First-principles data

single Pd atom on free-standing monolayer 1H-MoSe2 with a V_MoSe6 vacancy complex (one Mo and its six Se neighbours missing), where it lands, in a periodic sheet of 74 atoms
functional: r2SCAN+rVV10
E_HOMO vs. vacuum level on the side with the atom: -5.37 eV
absolute LUMO level on the vacuum scale, atom side: -5.06 eV